Formula & Symmetry & Case & Theory & Remark & Result & observed \\
\hline
ordered Sn$_{0.25}$Si$_{0.75}$ & #115 & constrained to the GeSi$_3$ lattice & DFT (LDA) & - & bulk modulus 127 GPa & - \\
AlBN$_2$ & #160 & +1% axial strain along [0001] at fixed cross-section & DFT-PBEsol & - & mean electron mass 0.42 m_e & - \\
beta-Ge$_3$N$_4$ & #176 & +3% biaxial strain parallel to (0001), zero out-of-plane strain & DFT-PBE & - & calculated band gap 1.0 eV & - \\
RbNaBeF$_4$ & #173 & - & SevenNet-0 (machine-learned potential) & - & bulk modulus 23 GPa & - \\
famatinite-type Cu$_3$AsSe$_4$ & - & -1.5% strain applied along the [001] axis & DFT-PBEsol & - & calculated band gap 0.0 eV & unstrained Cu3AsSe4 (I-42m): band gap = 0.88 eV (298 K) \\
SnZnGe2N4 & Cm & - & PET-MAD-S 1.6 (machine-learned potential) & - & lowest optical phonon at the zone centre (negative if imaginary) -57.10 cm⁻¹ & - \\
beta-MgH$_2$ & #205 & - & DFT-r2SCAN & - & calculated band gap 3.2 eV & - \\
In3Ga2AlSb6 & P3m1 & P3m1 order with 25% unlike pairs & DFT-PBE & doubtful: it includes the strain energy of another functional's geometry & energy relative to the P3m1 order with 0% unlike pairs 0.830 meV/atom & - \\